First-principles data

Q: What does transition-state theory on rev-vdW-DF2//r2SCAN+rVV10 give for the reaction O-H* + Hf(OiPr)4 → O-Hf(OiPr)3* + iPrOH (Hf(OiPr)4 = tetraisopropoxohafnium) on amorphous HfO2 surface with an OH density of 6.7 nm⁻² (A = 2.39 nm², P = 10 Pa) (remark: not checked against measurements; one patch of a glass that a learned potential made)?
A: The Arrhenius activation energy for desorption of the gaseous product at 250 °C is 0.62 eV and the log10 of the desorption rate constant of the gaseous product in s⁻¹ at 250 °C is 11.4.